r2SCAN+rVV10 predicts that the band of the O-H stretch of hydrogen-bonded OH bonded to two Hf (the higher in wavenumber of 2 such; one mode per cell) at the reacting site after the step O-H* + MoOCl4 → O-MoOCl3* + HCl on hydroxylated (-111)-oriented monoclinic HfO2 surface with 2.3 × 10¹⁴ terminal and 2.3 × 10¹⁴ bridging OH per cm² (1.3 nm² cell) (remark: such values missed their lab check in r2SCAN+rVV10; other bonds also changed, which the equation doesn't show; the product may have lower forms) has a vibrational frequency in the harmonic approximation of 3447 cm-1 and a harmonic wavenumber ν̃ of the deuterated analogue (D instead of H) of 2511 cm-1.
PBEsol gives the band of the O-H stretch of hydrogen-bonded OH bonded to Si (one mode per cell) at the reacting site before the step O-HfCl3* + H2Se → O-HfCl2(SeH)* + HCl (earlier: HfCl4 binds at O-H and loses Cl as HCl) on (101) surface of α-cristobalite SiO2 with 4.9 Q³ silanols/nm² (1.6 nm² cell) (remark: such values missed their lab check in r2SCAN+rVV10) a vibrational frequency in the harmonic approximation of 3441 cm-1.
rev-vdW-DF2 gives the band of the antisymmetric deformation of CH3 bonded to Si (6 modes per cell) at the reacting site after the step SiMe3(NMe2) → SiMe3* + NMe2* on pristine hexagonal La2O3(0001) (1.2 nm² cell) (remark: such values missed their lab check in r2SCAN+rVV10; the product may have lower forms) a harmonic vibrational frequency (intensity-weighted average) of 1410 cm-1.
RPBE at r2SCAN's lattice gives the Be–Te complex (BeGa–TeAs) in CuAu-I ordered In0.5Ga0.5As (In and Ga in alternate (001) planes (the real alloy is mostly random), charge 0, Cs symmetry, local vibrational mode: the highest of 3, mainly a stretch of As-Be) a harmonic mode frequency ω (64-site supercell, Brillouin zone sampled at one point) of 502 cm-1.
PBEsol predicts that the band of the rock of CH3 bonded to C (mixed with the C-C stretch of CH3 bonded to C; the 2nd highest in wavenumber of 3 such; one mode per cell) at the reacting site before the step Et* + H* → C2H6 (earlier: C2H6 dissociates at a bond to H) on bare Rh(111) (1.0 nm² cell) (remark: such values missed their lab check in r2SCAN+rVV10) has a vibrational frequency in the harmonic approximation of 952 cm-1.
r2SCAN+rVV10 predicts that a gain peak (mostly the symmetric C-H stretch of CH3 bonded to Si) in the infrared difference spectrum (after less before, reacting groups only, field normal to the surface, 20 cm-1 line width) of the step N-H* + SiMe3(NMe2) → N-SiMe3* + HNMe2 on β-Si3N4(10-10) with 4.5 NH2/nm² and 4.5 NH/nm² (1.3 nm² cell) (remark: such values missed their lab check in r2SCAN+rVV10; the product may have lower forms) has a vibrational frequency in the harmonic approximation of 3012 cm-1.
RPBE at r2SCAN's lattice predicts that a Be-for-In substitution (BeIn) in zinc-blende InP (charge -1, Td symmetry, local vibrational mode: the 2nd highest of 2, 3-fold degenerate, in a phonon gap) (remark: its lab check passed, but had no case like this) has a harmonic mode frequency ω (64-site supercell, Brillouin zone sampled at one point) of 240 cm-1.
rev-vdW-DF2 predicts that the band of the rock of CH3 bonded to Si (mixed with the antisymmetric Si-C stretch of CH3 bonded to Si; the 2nd highest in wavenumber of 3 such; 2 modes per cell) at the reacting site after the step SiMe3(NMe2) → SiMe3* + NMe2* on Ru(0001) covered by a quarter monolayer of hcp-hollow O in a (2×2) structure (1.0 nm² cell) (remark: such values missed their lab check in r2SCAN+rVV10; the product may have lower forms) has a harmonic vibrational frequency (intensity-weighted average) of 742 cm-1.
PBEsol gives the band of the O-H stretch of OH bonded to Al (the lower in wavenumber of 2 such; one mode per cell) at the reacting site before the step O-H* + HfCl4 → O-HfCl3* + HCl on amorphous Al2O3 with 7.2 OH/nm² (1.1 nm² cell) (remark: such values missed their lab check in r2SCAN+rVV10; one small patch, and a learned potential made the glass; other bonds also changed, which the equation doesn't show) a vibrational frequency in the harmonic approximation of 3748 cm-1.
PBEsol at r2SCAN's lattice predicts that the Si–Si complex (SiGa–SiGa) in 3C-GaP (charge +1, C2v symmetry, local vibrational mode: the highest of 6, shared by the defect's Si and Si) has a harmonic mode frequency ω (64-site supercell, Brillouin zone sampled at one point) of 433 cm-1.
HSE06 at r2SCAN's lattice predicts that the B–Ga complex (BAl–GaAl) in wurtzite AlN (charge +1, C1 symmetry, local vibrational mode: the highest of 2) has a vibrational frequency in the harmonic approximation of 992 cm-1.
r2SCAN+rVV10 predicts that the band of the S-C stretch of CH2 bonded to C and S (one mode per cell) at the reacting site after the step EtSH → SEt* + H* (EtSH dissociates at a bond to H) on Cu(111) (clean) (0.9 nm² cell) (remark: such values missed their lab check in r2SCAN+rVV10; the product may have lower forms) has a vibrational frequency in the harmonic approximation of 605 cm-1 and a harmonic wavenumber ν̃ of the deuterated analogue (D instead of H) of 568 cm-1.
r2SCAN predicts that the Ge–O complex (Ge_Zr–O_i) in monoclinic ZrO2 (charge +2, at a 3-fold site of O, C1 symmetry, local vibrational mode: the 2nd highest of 2, mainly a stretch of O-O) (remark: its lab check passed, but had no case like this; may lie within the host's longitudinal optical band) has a vibrational frequency in the harmonic approximation of 832 cm-1.
r2SCAN+rVV10 predicts that the band of the bend of GeH bonded to three Ge (4 modes per cell) beside the reacting site before the step B2H6(g) → BH3* + BH3(g) (at two bonded surface atoms (bare Ge and bare Ge)) on otherwise H-saturated Ge(110) surface (1.4 nm² cell) has a harmonic vibrational frequency (intensity-weighted average) of 575 cm-1 and a harmonic wavenumber ν̃ of the deuterated analogue (D instead of H) of 410 cm-1.
rev-vdW-DF2 predicts that the band of the O-H stretch of hydrogen-bonded OH bonded to Ga and In (one mode per cell) at the reacting site after the step O-H* + O-MoO2Cl* → (O)2MoO2* + HCl (earlier: MoO2Cl2 binds at O-H and loses Cl as HCl) on amorphous InGaZnO4 with 6.9 OH/nm² (1.2 nm² cell) (remark: such values missed their lab check in r2SCAN+rVV10; one small patch, and a learned potential made the glass; the product may have lower forms) has a vibrational frequency in the harmonic approximation of 3294 cm-1.
HSE06 at r2SCAN's lattice gives the N–P complex (NO–PSi) in hafnon (HfSiO4) (charge 0, Cs symmetry, local vibrational mode: the 2nd highest of 2, in a phonon gap) (remark: its lab check passed, but had no case like this; may lie within the host's longitudinal optical band) a vibrational frequency in the harmonic approximation of 711 cm-1.
rev-vdW-DF2 gives the band of the skeletal bend at N bonded to two C and Mg (mixed with the Mg-N stretch of N bonded to two C and Mg; rock of CH3 bonded to N; one mode per cell) at the reacting site after the step SiMe3(NMe2) → SiMe3* + NMe2* on bare MgO(100) (1.4 nm² cell) (remark: such values missed their lab check in r2SCAN+rVV10; the product may have lower forms) a vibrational frequency in the harmonic approximation of 482 cm-1.
r2SCAN predicts that O on As's site next to O on As's site in zinc-blende GaAs (F-43m) (charge +2, C2v symmetry, local vibrational mode: the 4th highest of 6, shared by the defect's O and O) has a vibrational frequency in the harmonic approximation of 385 cm-1 and a harmonic frequency with ¹⁸O replacing ¹⁶O at both O sites of the defect of 364 cm-1.
r2SCAN predicts that the As–Be complex (AsN–BeGa) in wurtzite GaN (P63mc) (charge +1, Cs symmetry, local vibrational mode: the 4th highest of 7, in a phonon gap) (remark: its lab check passed, but had no case like this; the structure may be metastable in r2SCAN; the structure changed as it relaxed) has a vibrational frequency in the harmonic approximation of 514 cm-1.
RPBE at r2SCAN's lattice predicts that the N–Si complex (NO–SiHf) in ordered Hf0.5Zr0.5O2 (Pc) (polar orthorhombic phase, Hf and Zr in alternate (001) planes, charge -1, at a 4-fold site of O, C1 symmetry, local vibrational mode: the 3rd highest of 3) (remark: its lab check passed, but had no case like this) has a vibrational frequency in the harmonic approximation of 836 cm-1.
r2SCAN+rVV10 gives the band of the C-H stretch of CH3 bonded to three Mo (one mode per cell) at the reacting site before the step Me* → CH2* + H* (earlier: Me is adsorbed alone) on bare Mo(110) (1.1 nm² cell) (remark: such values missed their lab check in r2SCAN+rVV10) a vibrational frequency in the harmonic approximation of 2888 cm-1, a ν_anh (Morse estimate) of 2734 cm-1 and a harmonic wavenumber ν̃ of the deuterated analogue (D instead of H) of 2125 cm-1.
RPBE gives N on Se's site next to P on Se's site in 2H-WSe2 (P63/mmc) (2H polytype, at the measured lattice, charge 0, C1 symmetry, local vibrational mode: the 2nd highest of 7) a vibrational frequency in the harmonic approximation of 578 cm-1.
r2SCAN gives the N–W complex (NO–WIn) in bixbyite In2O3 (Ia-3) (charge +2, C1 symmetry, local vibrational mode: the 3rd highest of 6, mostly of atoms other than the defect's N) (remark: its lab check passed, but had no case like this; may lie within the host's longitudinal optical band) a vibrational frequency in the harmonic approximation of 649 cm-1.
r2SCAN predicts that the C–Sc complex (CSi–ScSi) in 4H-SiC (P63mc) (4H polytype, charge -1, C1 symmetry, local vibrational mode: the 5th highest of 5, mostly of atoms other than the defect's C, in a phonon gap) (remark: its lab check passed, but had no case like this) has a vibrational frequency in the harmonic approximation of 652 cm-1 and an ω_harm (¹²C → ¹³C at the defect's C) of 651 cm-1.
rev-vdW-DF2 predicts that the band of the bend of SiH bonded to three Si (the lower in wavenumber of 2 such; 7 modes per cell) at the reacting site after the step Si-H* + Ir(acac)3 → Si-Ir(acac)2* + Hacac on Si(100)-(2×1), with one H on each dimer atom (1.2 nm² cell) (remark: the product may have lower forms) has a harmonic vibrational frequency (intensity-weighted average) of 575 cm-1.
HSE06 at r2SCAN's lattice gives the C–vacancy complex (CAs–VB) in cubic BAs (F-43m) (charge -1, C3v symmetry, local vibrational mode: the 3rd highest of 5, mostly of atoms other than the defect's C, in a phonon gap) (remark: its lab check passed, but had no case like this; the ground state's spin is unsure; another spin is lower in r2SCAN) a harmonic mode frequency ω (64-site supercell, Brillouin zone sampled at one point) of 551 cm-1.
r2SCAN+rVV10 predicts that the band of the scissor of BH2 bonded to Si (one mode per cell) at the reacting site after the step BH3(g) → BH2* + H* (at the two atoms of one dimer (bare Si and bare Si)) on clean Si0.25Ge0.75(001)-2×1 (2.5 nm² cell) (remark: the product may have lower forms) has a vibrational frequency in the harmonic approximation of 1099 cm-1 and a harmonic wavenumber ν̃ of the deuterated analogue (D instead of H) of 847 cm-1.
r2SCAN+rVV10 predicts that the band of the in-plane vibration of H bonded to three W (the lower in wavenumber of 2 such; one mode per cell) at the reacting site after the step EtSH → SEt* + H* (EtSH dissociates at a bond to H) on W(110) (clean) (1.1 nm² cell) (remark: such values missed their lab check in r2SCAN+rVV10; the product may have lower forms) has a vibrational frequency in the harmonic approximation of 756 cm-1 and a harmonic wavenumber ν̃ of the deuterated analogue (D instead of H) of 535 cm-1.
PBEsol gives Cl on S's site next to N on S's site in 2H-MoS2 (P63/mmc) (2H polytype, at the measured lattice, charge -1, Cs symmetry, local vibrational mode: the 3rd highest of 4) a vibrational frequency in the harmonic approximation of 549 cm-1.